First-principles data

| Compound | Space group | System | Functional | Remark | σ_uniaxial (tensile > 0) [GPa] |
|---|---|---|---|---|---|
| NaCuSe | P4/nmm | -1.2% uniaxial strain along [110] | PBEsol | doubtful | -0.544 |
| beta-Ge₃N₄ | - | +3.6% [1-100] uniaxial strain | PBEsol | - | 7.859 |